Computed values

Compound	Symmetry	System	Method	Remark	Result
electron-impact cracking of Co(PF3)3 gas to Co(PF3)2⁺ + PF3 + 2e⁻	-	-	PBE0-D3(BJ)//ωB97X-D3(BJ)	not checked against measurements	thermochemical threshold energy at 0 K 8.11 eV
gaseous Ca(O2CH)2	-	name: bis(formato)calcium	binary-encounter-Bethe (BEB) theory on Hartree-Fock orbitals with an ωB97M-V threshold	not checked against measurements	peak total electron-impact ionization cross section 11.2 Å²; electron energy at the peak of the ionization cross section 92 eV
Ru(0001) surface with a 1/4 ML p(2×2) oxygen adlayer in hcp hollow sites	-	surface Ru atom (bonded to 9 Ru, and to O of the adsorbate; 1.2 Å below the adsorbate-free surface's top heavy atom) beside intact adsorbed CO2, coverage = 0.99/nm2	r²SCAN on r²SCAN+rVV10 geometries	-	Bader charge of Ru (ground state) 0.09 e; Bader charge of Ru (with the core hole, counting its charge) -0.19 e
amorphous oxide with a metal composition of In:Ga:Zn = 4:1:1	-	12 O atoms (those within 4 Å of the defect) at an O vacancy (charge +2; the missing O was bonded to 2 In and 1 Ga; nearest metals In at 2.1 Å, In at 2.2 Å, Ga at 2.2 Å, In at 3.2 Å and In at 3.9 Å)	r²SCAN	not checked against measurements; a learned potential made the glass; without the cell's charged background, about 0.2 eV higher per unit of positive charge	mean initial-state O 1s binding-energy shift (relative to the same atoms without the defect) 0.29 eV
beta-gallium sesquioxide	-	C substituting for O (C_O), O site with CN = 3 (two neighbors are tetrahedral Ga), charge 0, C off-center after relaxation, defect density 1E20/cm3	HSE06 (partly with r²SCAN force constants) + T-matrix and Boltzmann transport	the same calculation in r2SCAN missed its lab check; the longest shear waves are probably too slow	mean phonon-defect scattering rate from the force-constant change alone (1 THz) 0.20 ns⁻¹
aqueous cleavage of the Si-O bond of Si(CH3)3-OSi(OH)3 (a cluster model of a silylated oxide or low-k film) by OH⁻ with N(CH3)4⁺	-	1 M pre-complexed etchant, +3 explicit H2O, associative route	r²SCAN-D4/SMD//B3LYP-D4	this method missed its lab check	Gibbs energy of the reactant complex relative to the separated reactants (25 °C) -21.5 kJ/mol; Gibbs energy of the first transition state relative to the separated reactants (Si-O forms, 25 °C) 68.2 kJ/mol; Gibbs energy of the intermediate relative to the separated reactants (adduct, 25 °C) 57.3 kJ/mol; Gibbs energy of the second transition state relative to the separated reactants (Si-O breaks, 25 °C) 59.2 kJ/mol; Gibbs energy of the product complex relative to the separated reactants (25 °C) -11.4 kJ/mol
gaseous Ta(NtBu)(OH)3⁻	-	doublet, anion of: (tert-butylimido)trihydroxotantalum	ωB97X-D3(BJ)	the ion is at best metastable	Ta-N distance 1.811 Å; shortest Ta-O distance (center to ligand) 1.975 Å; longest Ta-O distance (center to ligand) 2.044 Å; smallest N-Ta-O angle 109 degrees; largest N-Ta-O angle 123 degrees; smallest O-Ta-O angle 80 degrees
Sc-doped antipolar orthorhombic Pbca Hf0.5Zr0.5O2 with 6.25% Sc on the cation sites and 1.56% charge-compensating O vacancies on the O sites	-	Hf15Zr15Sc2O63 SQS supercell, one configuration, matched to the polar phase's (001) plane at +2% biaxial strain, own lowest-energy orientation	GGA-PBEsol	not checked against measurements	energy relative to the polar Pca21 film -20.9 meV per formula unit
unsupported (101) nanosheet comprising 5 cationic layers of t-Hf0.5Zr0.5O2 (P42/nmc)	-	indices based on a 3.6 × 3.6 × 5.2 Å unit cell, layered Hf/Zr ordering, 2 adsorbed H2O per face, 45 Å² surface cell	one-shot HSE06 on r²SCAN+rVV10 orbitals and geometries	not checked against measurements	energy of the crystal that it was cut from relative to the bulk monoclinic (P21/c) phase 125.9 meV per cation
aqueous reaction Si(OH)3-N(SiH3)2 + HF + H3O⁺ (Si–N cleavage, silicon nitride cluster model)	-	1 M pre-complexed etchant, +3 explicit H2O, associative route	PBE0-D3(BJ)/SMD//B3LYP-D4	this method missed its lab check; the change with temperature is unreliable; ωB97M-V's Si-N barriers are far below those from measured etch rates	log10 of the Eyring rate per bond in s⁻¹ (80 °C, 1 mol/L of preassociated etchant) 2.4
amorphous In-Ga-Zn oxide (In:Ga:Zn = 3:1:1)	-	O atom (neighbours In at 2.12 Å (which has 6 O), In at 2.14 Å (6 O), In at 2.18 Å (5 O), In at 2.28 Å (4 O); 3.66 Å from the defect) at an O vacancy (charge 0; the missing O was bonded to 3 In; nearest metals In at 1.7 Å, In at 2.0 Å, In at 2.6 Å, Zn at 3.3 Å and In at 3.6 Å)	r²SCAN	such values missed their lab check; a learned potential made the glass	quadrupole coupling C_Q of ¹⁷O -1.14 MHz; field-gradient asymmetry η 0.63
amorphous indium zinc oxide with an atomic In:Zn ratio of 1:2	-	O vacancy (charge +1; the missing O was bonded to 2 In and 2 Zn; nearest metals In at 1.7 Å, Zn at 2.2 Å, Zn at 2.5 Å, In at 2.6 Å and Zn at 2.9 Å)	LAK on r²SCAN geometries	not checked against measurements; a learned potential made the glass; it may ionize in a larger cell; this form is never the stable one in HSE06	standard deviation of the whole ESR pattern from In, Ga and H hyperfine splittings 282.0 mT; standard deviation of the whole ESR pattern from In, Ga and H hyperfine splittings (without the nucleus that adds most) 7.3 mT; participation ratio of the spin (as a share of a cell of about 160 atoms) 0.053
amorphous form of InGaZnO4	-	O atom (bonded to 3 In and 1 Zn; 3.52 Å from the defect) at an O vacancy (charge +2; the missing O was bonded to 1 In and 2 Ga; nearest metals Ga at 1.9 Å, Ga at 2.2 Å, In at 2.3 Å, Zn at 2.8 Å and Zn at 2.9 Å)	LAK on r²SCAN geometries	such values missed their lab check; a learned potential made the glass; the sign means little, as η is near 1	quadrupole coupling C_Q of ¹⁷O -2.56 MHz
ZrB2 (zirconium boride)	P6/mmm	W substituting for Zr (W_Zr), chemical-potential range limited by precipitation of the pure elements or by vacancies forming spontaneously, without other compounds as competing phases	PBEsol on r²SCAN geometries	not checked against measurements; may not be converged with the cell's size	solution energy (Zr-rich, W from bulk W) 2.66 eV; solution energy (B-rich, W from bulk W) -0.59 eV
a-SiO2 with CH3 bonded to surface Si at 4.1 groups/nm²	-	Cl atom (bonded to Zr; Cl-Zr 2.41 Å; one of 2 alike) of intact adsorbed ZrCl4, coverage = 0.69/nm2	HSE06 ΔSCF on r²SCAN+rVV10 geometries	not checked against measurements; one small patch, and a learned potential made the glass; at best metastable, as a reacted form is lower	core-level Cl 2p3/2 binding-energy shift (relative to Cl bonded to Zr in gaseous ZrCl4) -2.83 eV
one Kr atom on free-standing graphene with a six-atom hole (one ring)	-	at the equilibrium physisorption geometry	RPBE-D3(0) on r²SCAN+rVV10 geometries	-	size of the largest atomic moment that opposes the main one (in its PAW sphere) 0.52 μB; size of the largest atomic moment (in its PAW sphere) 0.52 μB